r2SCAN meta-GGA run on NbNi9As2 (space group P4/mmm) finished: shear modulus = 76.5 GPa, modulus of elasticity = 204 GPa, transverse contraction ratio = 0.33, ρ = 9.24 g cm⁻³, bulk modulus = 202 GPa, universal elastic anisotropy (AU) = 0.12
r2SCAN meta-GGA run on Na2BeO2 (space group P2_1/c) finished: shear modulus = 28.0 GPa, modulus of elasticity = 73.1 GPa, transverse contraction ratio = 0.30, ρ = 2.48 g cm⁻³, bulk modulus = 60.4 GPa, universal elastic anisotropy (AU) = 0.47
r2SCAN meta-GGA run on SrPtAsO6 (space group P312) finished: shear modulus = 40.2 GPa, modulus of elasticity = 108 GPa, transverse contraction ratio = 0.34, ρ = 6.27 g cm⁻³, bulk modulus = 106 GPa, universal elastic anisotropy (AU) = 2.5
r2SCAN+U run on Mg2WMoO6 (space group P2_1/c) finished: shear modulus = 87.0 GPa, modulus of elasticity = 227 GPa, transverse contraction ratio = 0.30, ρ = 6.52 g cm⁻³, bulk modulus = 191 GPa, universal elastic anisotropy (AU) = 0.24
r2SCAN meta-GGA run on Ga2Al (space group C2/m) finished: shear modulus = 28.4 GPa, modulus of elasticity = 75.2 GPa, transverse contraction ratio = 0.32, ρ = 5.40 g cm⁻³, bulk modulus = 70.4 GPa, universal elastic anisotropy (AU) = 0.26
r2SCAN meta-GGA run on CaLaCu2O5 (space group P4/mmm) finished: shear modulus = 81.0 GPa, modulus of elasticity = 205 GPa, transverse contraction ratio = 0.27, ρ = 6.20 g cm⁻³, bulk modulus = 141 GPa, universal elastic anisotropy (AU) = 0.71
r2SCAN meta-GGA run on YZr2Fe9 (space group R-3m) finished: shear modulus = 78.3 GPa, modulus of elasticity = 198 GPa, transverse contraction ratio = 0.26, ρ = 7.28 g cm⁻³, bulk modulus = 139 GPa, universal elastic anisotropy (AU) = 0.08
r2SCAN+rVV10 run on C7H11KO9S (space group P-1) finished: shear modulus = 7.9 GPa, modulus of elasticity = 21.1 GPa, transverse contraction ratio = 0.33, ρ = 1.85 g cm⁻³, bulk modulus = 18.6 GPa, universal elastic anisotropy (AU) = 1.3